First-principles data

We ran hybrid DFT (HSE06) on the point defect Sb_Si in sinoite (disilicon dinitride oxide) (net spin 1 μB at charge -2 and 0 μB at charge -3, in a metastable form at charge -3) (remark: one charge is never the lowest (negative U); the same atoms are lower as another defect; such energies were too low in their lab check) and found that its vertical optical ionization energy, electron to the conduction band, initial charge state -3 is 2.31 eV and its classical (Franck-Condon) emission energy for radiative hole capture at charge -3 is 4.28 eV.
We ran PBE0-D3(BJ)/SMD//B3LYP-D4 with no outer waters on the aqueous conversion of [Co(C2H3O2)2(H2O)4]⁺ (octahedral, singlet, ligand bound by 2 carboxyl O) to [Co(C2H3O2)2(H2O)3]⁺ (octahedral, singlet, ligand bound by 3 carboxyl O) (balanced by liquid water; ligand, in any protonation state: acetate) (remark: not checked against measurements) and found that its standard Gibbs energy change (ΔG°, 25 °C) is 7.1 kJ mol⁻¹.
When the aqueous cleavage of the Si-H bond in SiH2(NH2)-H (cluster model of H-rich nitride or polysilazane) by OH⁻ (3 further explicit waters, etchant at 1 mol/L, an alternative to the lowest path found, associative path) is calculated with ωB97M-V/SMD//B3LYP-D4 (remark: this method missed its lab check), the Gibbs free energy barrier at 25 °C (largest rise from the reactants or any preceding minimum) is 63.5 kJ mol⁻¹.
We ran PBEsol (partly with r2SCAN force constants) + T-matrix and Boltzmann transport on H on O's site in α-Al2O3 (R-3c) (charge -2, 1 unpaired electron, H relaxed off the site, like an interstitial beside a vacancy, no free-carrier scattering, 1e20 defects/cm³, averaged over directions) (remark: the same calculation in r2SCAN missed its lab check on dopants that give free carriers; the defect's scattering is probably a little low; leaves out scattering by the defect's spin or reorientation) and found that its lattice thermal conductivity κL at 300 K including only the force-constant perturbation of the defect is 22.4 W m⁻¹ K⁻¹.
When the surface reaction SiH4(ads) → SiH3(ads) + H(ads) on Co/Si-terminated CoSi(100) initially covered with PF3 at 4.3 per nm² (1.17 nm² cell) is calculated with r2SCAN+rVV10//rev-vdW-DF2 (remark: the same calculation in rev-vdW-DF2 missed its lab check on clean surfaces' barriers; the slab's lower magnetic state isn't used; the clean surface's value is doubtful), the difference in gas-referenced transition-state energy between the covered and clean surfaces (covered − clean) is 0.04 eV.
When Ta on Ga's site in wurtzite GaN (P63mc) (charge +1, spin 1/2, about Cs symmetry, nucleus: Ga with 4 N at 1.93 to 1.97 Å, 3.19 Å from the atom with the most spin) is calculated with r2SCAN on HSE06 geometries, the nuclear quadrupole coupling constant (NQCC) of gallium-69 is 11.9 MHz and the ∫(ρ↑ − ρ↓) dV over the atom's Voronoi cell is 0.015 electrons.
When an orthorhombic (Pca2_1) Hf0.5Zr0.5O2(001) ferroelectric capacitor with Ti-terminated TiN(111) electrodes at zero bias (8 cation planes thick, ordered alloy, rock-salt TiN strained to fit the film, abrupt single-domain model, polarization counted from cubic fluorite, with Zr in place of all the outermost cations at its top interface, at the bottom electrode) is calculated with TASK on r2SCAN+rVV10 geometries (remark: the same calculation in r2SCAN+rVV10 missed its lab check; electrons in the film probably pin an interface's barrier; includes any change in the interface's bonding), the n-type Schottky barrier for P away from the electrode relative to P toward it is 0.55 eV.
We ran G0W0@ωB97X-D3(BJ)//ωB97X-D3(BJ) on gaseous GaF2Br (name: bromodifluorogallium) (remark: not checked against measurements) and found that its binding energy of the occupied level numbered 2 from the HOMO, degenerate sets counted once is 13.6 eV, its binding energy of the occupied level numbered 3 from the HOMO, degenerate sets counted once is 14.8 eV, its binding energy of the occupied level numbered 4 from the HOMO, degenerate sets counted once is 15.4 eV, its binding energy of the occupied level numbered 5 from the HOMO, degenerate sets counted once is 15.5 eV, its binding energy of the occupied level numbered 6 from the HOMO, degenerate sets counted once is 15.9 eV and its binding energy of the occupied level numbered 7 from the HOMO, degenerate sets counted once is 17.6 eV.
We ran RPBE on NbAl3 (I4/mmm) (D022 structure, in compression along [100], other stresses relaxed) (remark: not checked against measurements; in r2SCAN an instability sets in before the peak) and found that its first-peak true compressive stress of the perfect crystal is 20.8 GPa and its compressive engineering strain at peak stress is 12 %.
We ran HSE06-D3(BJ)//r2SCAN+rVV10 on the reaction O-Hf(NMe2)3* + H2O → O-Hf(NMe2)2(OH)* + HNMe2 (co-reactant's ligand exchange; following O-H* + Hf(NMe2)4 → O-Hf(NMe2)3* + HNMe2; the grafted Hf is bonded to one O and one OH of the surface) on amorphous InGaZnO4 with 6.9 OH per nm² (1.16 nm² cell) (remark: r2SCAN+rVV10 missed its lab check on barriers; a barrierless path may exist; a higher saddle may lie on the way; one patch of a glass that a learned potential made; other bonds change too; the saddle covers only a later part of the step; the saddle covers only part of the step) and found that its reverse barrier height with respect to the products in their adsorbed state is 0.76 eV.
We ran binary-encounter-Bethe (BEB) theory on G0W0 levels//ωB97X-D3(BJ) on gaseous MeCH=NH (name: ethanimine) (remark: not checked against measurements) and found that its electron kinetic energy at the ionisation cross-section peak (E_peak) is 77 eV.
When the reaction S(g) → S(surface) on initially bare CoSi2(111), ending in a Si-Co-Si trilayer, after adsorbing 8.2 S per nm² (1.10 nm² cell) is calculated with RPBE//r2SCAN+rVV10 (remark: not checked against measurements; a rebuilt layer, which a real surface needn't reach), the avg. reaction energy, zero to current coverage is -3.93 eV.
We ran optB88-vdW//rev-vdW-DF2 on the reaction H2O* → OH* + H* on Ru(10-15) precovered with 1.8 (EtCp) per nm² (1.69 nm² cell) (remark: the same calculation in rev-vdW-DF2 missed its lab check on clean surfaces' barriers) and found that its activation energy from the adsorbed reactant is 0.61 eV and its Ea,rev (from separately adsorbed products) is 1.45 eV.
We ran rev-vdW-DF2 on an ordered monolayer of the phosphonic acid C18H39O3P (R-PO(OH)2 → RPO3* + H2, R = octadecyl) on clean Ag(111) (remark: this kind of calculation missed its lab check) and found that its optimal packing density among 3.47, 3.97 and 4.63 (lowest energy per molecule) is 3.47 molecules/nm².
We ran harmonic transition-state theory on optB88-vdW//rev-vdW-DF2 on the reaction Al(dmap)I* → AlI* + dmap* on Al-terminated Ni2Al3(10-11) (dmap: 1-dimethylamino-2-propoxide) (remark: the same calculation in rev-vdW-DF2 missed its lab check on barriers; DFT didn't follow the whole path) and found that its base-10 logarithm of the forward reaction rate constant in s⁻¹ at 200 °C is 3.7, its base-10 logarithm of the forward reaction rate constant in s⁻¹ at 300 °C is 5.3, its base-10 logarithm of the forward reaction rate constant in s⁻¹ at 400 °C is 6.5 and its log10 kb (s⁻¹ per site, unit coverages) at 300 °C is 5.8.
We ran RPBE//r2SCAN+rVV10 on the reaction BH3(g) + H* → BH2* + H2(g) (exchange with a surface group; the two bonds swap partners) at a surface Si atom on H-covered Si0.5Ge0.5(001)-(2×1) under −2.0% epitaxial strain, commensurate with Si (2.36 nm² cell) (remark: not checked against measurements; one random arrangement of the alloy; other bonds change too) and found that its E_act, greatest rise from an energy minimum to a first-order saddle point is 0.62 eV.
We ran binary-encounter-Bethe (BEB) theory on Hartree-Fock orbitals with an ωB97M-V threshold on gaseous La(NHMe)3 (name: tris(methylamido)lanthanum) (remark: not checked against measurements) and found that its maximum of the total ionization cross section σ_ion(E) for electron collisions is 21.7 Å² and its electron kinetic energy at the ionisation cross-section peak (E_peak) is 74 eV.
When the reaction Si-O + HF → Si-F + H-O of one molecule with one Si-O bond in amorphous-phase La2Si2O7 (at one 1.66 Å bond picked as typical, with the attacked Si bonded to 4 O, and the leaving O to 2 Si at an angle of 118° to the bond) is calculated with r2SCAN+rVV10 (remark: a learned potential made the glass; other bonds change too; the attacked bond doesn't fully break), the change in zero-point energy on reaction (from the free molecule and the empty glass) is 0.09 eV.
We ran LAK ΔSCF on r2SCAN geometries on an O atom (neighbours Zn at 1.94 Å (which has 4 O), Zn at 1.94 Å (4 O), In at 2.14 Å (6 O); 3.61 Å from the defect) at an O vacancy (charge 0; the missing O was bonded to 1 In and 3 Zn; nearest metals In at 1.8 Å, Zn at 1.9 Å, Zn at 2.1 Å, Zn at 2.7 Å and Zn at 3.7 Å) in amorphous In-Ga-Zn oxide (In:Ga:Zn = 5:1:6) (remark: not checked against measurements; a learned potential made the glass) and found that its O 1s core-level binding energy shift relative to the O average in the defect-free film is -0.19 eV.
We ran DFT (r2SCAN) on H_i in a-SnO2 (charge +1, as a hydroxyl whose O is bonded to Sn at 2.10 Å, Sn at 2.14 Å, with the next O 2.34 Å from H) (remark: a learned potential made the glass; this method's wavenumbers just missed their lab check) and found that its harmonic O–H stretch wavenumber is 3588 1/cm, its O–H distance is 0.976 Å and its H Bader charge is 0.63 e.
We ran optB88-vdW//rev-vdW-DF2 on MoO2Br2* → MoO2Br* + Br* on H-precovered, Si-terminated Mo3Si(110) (14.8 H/nm²) (1.35 nm² cell) (remark: the same calculation in rev-vdW-DF2 missed its lab check on clean surfaces' barriers; the barrier may be too high, as the path starts above the reactants' lowest state; the layer rearranges into a higher form than its reference, and a lower one may exist) and found that its energy of the activated complex relative to the reactant in the gas phase is -1.42 eV and its difference in gas-referenced transition-state energy between the covered and clean surfaces (covered − clean) is 1.44 eV.
When the reaction AsH3(g) + H* → AsH2* + H2(g) (exchange with a surface group; the two bonds swap partners) at a surface Sn atom next to Ge on (2×1) phase of H-covered Ge(001) (2.56 nm² cell) is calculated with r2SCAN+rVV10 (remark: not checked against measurements), the energy barrier measured from the adsorbed state is 1.45 eV, the energy of the transition state above the separated reactants is 1.26 eV, the reverse barrier height with respect to the products in their adsorbed state is 1.97 eV and the overall reaction barrier, maximum energy rise from any state to a subsequent state, including product desorption is 1.45 eV.
When an isolated Au adatom at the A-type step (square microfacet) of Re(0001) is calculated with RPBE, the adatom energy at the step bottom relative to the terrace is -0.488 eV.
When the point defect Cd_N in tetragonal Ti2CN (I41/amd) (an ordered alloy) is calculated with DFT (r2SCAN) (remark: not checked against measurements), the solution energy of Cd relative to bulk Cd and N2 is 9.22 eV.
When the aqueous conversion of [Mg(C2H7O7P2)(H2O)4]⁺ (octahedral, singlet, ligand bound by 2 phosphoryl O, protonated at alcohol O and phosphoryl O ×3) to [Mg(C2H7O7P2)(H2O)5]⁺ (octahedral, singlet, ligand bound by 1 phosphoryl O, protonated at alcohol O and phosphoryl O ×3) (balanced by liquid water; ligand, in any protonation state: 1-hydroxyethane-1,1-diphosphonate) is calculated with ωB97M-V/SMD//B3LYP-D4 with no outer waters (remark: not checked against measurements), the standard Gibbs energy change (ΔG°, 25 °C) is 11.5 kJ mol⁻¹.
When gaseous SiF3O (name: trifluorosiloxy radical) is calculated with binary-encounter-Bethe (BEB) theory on G0W0 levels//ωB97X-D3(BJ) (remark: not checked against measurements), the total electron-impact ionization cross section at 15 eV is 0.0244 Å², the total electron-impact ionization cross section at 20 eV is 0.703 Å², the total electron-impact ionization cross section at 30 eV is 2.82 Å², the total electron-impact ionization cross section at 50 eV is 5.22 Å², the total electron-impact ionization cross section at 70 eV is 6.26 Å² and the total electron-impact ionization cross section at 100 eV is 6.76 Å².
We ran DFT (r2SCAN) on an In atom (bonded to 6 O; 3.83 Å from the defect) at an O vacancy (charge 0; the missing O was bonded to 3 In; nearest metals In at 1.5 Å, In at 1.9 Å, In at 2.7 Å, In at 2.8 Å and Zn at 2.9 Å) in amorphous In-Zn oxide (In:Zn = 5:1) (remark: such values missed their lab check, which had only other elements; a learned potential made the glass; the sign means little, as η is near 1) and found that its ¹¹⁵In NMR quadrupolar coupling parameter C_Q is 175 MHz and its quadrupole asymmetry parameter η is 0.96.
We ran DD-RSH-CAM on the point defect B_Ga in cubic ordered Ga0.875Al0.125As (F-43m) (an ordered alloy, on the 4a site with 4 As neighbours at a mean 2.46 Å) and found that its only thermodynamically stable charge state is 0.00 e.
When Ag on Hf's site in HfZrO4 (Pc) (net spin 0 μB at charge -1 and 1 μB at charge -2) is calculated with DFT (r2SCAN) (remark: the host also self-traps holes; such barriers missed their lab check, and real ones can be far lower), the classical hole-capture energy barrier from the crossing of the configuration-coordinate curves, initial charge -2 is 0.10 eV and the Marcus barrier for valence-band hole capture by the -2 charge state is 0.05 eV.
We ran hybrid DFT (HSE06) on the Cl_i–Ge_Si pair in c-silicon (net spin 0 μB at charge +1 and 1 μB at charge 0) (remark: the pair isn't bound at some charges; depends on the cell's size; from an extrapolated curve; such barriers missed their lab check, and real ones can be far lower) and found that its Eb,n (classical, CC diagram, q = +1 before capture) is 0.03 eV.
When the recoil ejection of Si(NH3) from the surface of β-phase Si3N4(0001) carrying 6.0 NH2 and 6.0 NH per nm², subsequently modified by 0.7 added HCl per nm² (kick along the outward normal to the group Si(NH3) as a whole, which has 3 Si-N bonds to the surface and whose Si lies 2.70 Å below the highest atom, 1.50 nm² cell at 0 K, one trajectory after a recoil of 33.18 eV, the departing fragment being the kicked atoms with any ligands that hung on them, less any that have broken away) is calculated with r2SCAN molecular dynamics, the spin moment integrated in the departing fragment's atomic spheres at 38.03 fs is 0.18 μ_B, the spin moment integrated in the departing fragment's atomic spheres at 45.33 fs is 0.30 μ_B, the spin moment integrated in the departing fragment's atomic spheres at 69.95 fs is 0.50 μ_B, the spin moment integrated in the departing fragment's atomic spheres at 84.3 fs is 0.52 μ_B and the spin moment integrated in the departing fragment's atomic spheres at 97.09 fs is 0.53 μ_B.
We ran hybrid DFT (HSE06) on the V_O + 2H defect close to the interface of SiO2 on the polar faces of GaN (2.5 Å into the amorphous SiO2 from interface 1, the Ga face, (0001), of GaN against SiO2) (remark: one site in one model; the defect moves or rebonds away from this site; this method missed its lab check) and found that its defect transition level (+2/0) above EV of GaN is 2.00 eV.